First-principles data

crystal & case & method & remark & shortest Br(adsorbate)-Zr(surface) bond length [Å] & shortest H(adsorbate)-O(surface) bond length [Å] & shortest H···Br hydrogen-bond distance (surface O-H donor) [Å] \\
\hline
HBr on clean monoclinic ZrO$_{2}$(001) & coverage 0.93 per nm², reacted: split into Br (on Zr) and H (on O), 1 Br-H bond opened & r2SCAN+rVV10 & the surface is metastable, as it has a lower form & 2.61 & 0.96 & 2.52 \\